DFT results

V2C (vanadium carbide) in Pnma, #62 / r²SCAN / mean Bader basin volume V_Bader of V 10.7 Å3 / mean Bader basin volume V_Bader of C 10.8 Å3